Computed values

pseudomorphic Si0.5Ge0.5 on Si(001), Ge atom (bonded to 2 Si at 2.38 to 2.40 Å and 2 Ge at 2.42 to 2.45 Å; 3.8 Å from the defect's centre; 2.1 Å into the Si0.5Ge0.5 from the interface) at a Ge vacancy (charge -1; spin moment 1 μB; 4.9 Å into the Si0.5Ge0.5 from the interface) in a stack
functional: PBEsol ΔSCF on HSE06 geometries
remark: atoms' shifts narrowly missed their lab check; one small model of the interface; the mean of any spin-split line
ΔEB(Ge 2p) with respect to the mean EB inside the Si0.5Ge0.5 without the defect: -0.26 eV